With HSE06, we obtain for interstitial O near the interface of amorphous Al2O3 on bixbyite In2O3(001) (0.0 Å into the amorphous Al2O3 from interface 2, bonded to 1 Al + 1 In + 1 O at charge +2, bonded to 4 In at charge -2) (remark: one site in one model; a metastable level; the defect moves or rebonds away from this site; its depth differs with its charge; this method missed its lab check) a (-1/-2) charge-transition level measured from the valence-band top of bixbyite In2O3 of 2.16 eV, a transition level below conduction band of bixbyite In2O3 (-1/-2) of 0.44 eV, a (-1/-2) charge transition level above the a-Al2O3 VBM of 1.70 eV and a (-1/-2) charge transition level below the CBM of amorphous Al2O3 of 3.74 eV.
Calculations on an In atom (neighbours O at 2.11, 2.15, 2.29, 2.34 and 2.60 Å; H at 1.94 Å; nearest metal Ga at 3.38 Å; 1.94 Å from the defect) at an O vacancy holding two H (charge 0; as two H on metals; the missing O was bonded to 4 In; nearest metals In at 2.1 Å, In at 2.2 Å, In at 2.4 Å, In at 2.6 Å and In at 3.8 Å) in amorphous In-Ga-Zn-O (In:Ga:Zn = 3:1:1) with HSE06 ΔSCF on r2SCAN geometries (remark: not checked against measurements; a learned potential made the glass; the structure isn't a minimum in HSE06) yield an EB(In 3d) − ⟨EB(In 3d, defect-free film)⟩ of 0.51 eV.
Calculations on boron trapped by the tungsten vacancy in cubic WN (tungsten mononitride) (Pm-3m, #221) with PBEsol on rescaled r2SCAN geometries (remark: not checked against measurements) yield a log10 of the vacancy-to-host-atom ratio at which half of the boron is trapped at 100 °C of -14.8, a log10 of the vacancy-to-host-atom ratio at which half of the boron is trapped at 400 °C of -9.0 and a log10 of the vacancy-to-host-atom ratio at which half of the boron is trapped at 800 °C of -6.3.
Calculations on Re on Ga's site in β-Ga2O3 (C2/m) (on the Ga site with 4 O neighbours at a mean 1.84 Å, net spin 0 μB at charge +4 and 1 μB at charge +3, in a metastable form at charge +3) with HISS (remark: one vibration describes it poorly; the host also self-traps holes; such barriers missed their lab check, and real ones can be far lower) yield a hole capture barrier Eb (classical, CCD, initial charge state q = +3) of 0.00 eV and a nonradiative hole capture barrier in the Marcus approximation, charge state +3 before capture of 0.00 eV.